Simulation summary

Within HSE06 ΔSCF, a Hf atom (bonded to 6 O at 2.07 to 2.32 Å; 1.9 Å from the defect's centre; 1.4 Å into the orthorhombic Hf0.5Zr0.5O2 from the interface) at an O vacancy (charge 0; 0.4 Å into the orthorhombic Hf0.5Zr0.5O2 from the interface) in a stack of orthorhombic Hf0.5Zr0.5O2(100)/amorphous SiO2 stack (remark: atoms' shifts narrowly missed their lab check; one small model of the interface; the alloy is an ordered stand-in; the frozen core made Hf's shifts 21% too large in test molecules) is found to have a core-level Hf 4f binding-energy shift (relative to the same atom without the defect) of -0.69 eV.